First-principles data

[LAK on r2SCAN geometries] reduced-density amorphous InGaZnO₄ (ρ = 4.75 g cm⁻³), O atom (neighbours Ga at 1.94 Å (which has 3 O), Zn at 2.10 Å (4 O), In at 2.22 Å (4 O), In at 2.35 Å (5 O); H at 1.90 Å; 1.9 Å from the defect) at an O vacancy holding two H (charge +1; as two H on metals; the missing O was bonded to 2 In and 1 Ga; nearest metals Ga at 1.7 Å, In at 2.0 Å, In at 2.4 Å, Ga at 3.3 Å and Zn at 3.9 Å) (remark: a learned potential made the glass; the structure isn't a minimum in HSE06; this form is never the stable one in HSE06): net s spin on the atom (in its PAW sphere) = 0.011 electrons, net p spin on the atom (in its PAW sphere) = 0.196 electrons
[r²SCAN] non-crystalline In-Ga oxide of metal composition In:Ga = 1:5, O atom (neighbours Ga at 1.86 Å (which has 4 O), In at 2.12 Å (5 O), In at 2.28 Å (6 O), In at 2.56 Å (6 O); 2.75 Å from the defect) at an O vacancy (charge +1; the missing O was bonded to 2 In and 2 Ga; nearest metals Ga at 2.1 Å, In at 2.2 Å, In at 2.2 Å, Ga at 2.6 Å and Ga at 3.1 Å) (remark: a learned potential made the glass; this form is never the stable one in HSE06): net s spin on the atom (in its PAW sphere) = 0.009 electrons, net p spin on the atom (in its PAW sphere) = 0.041 electrons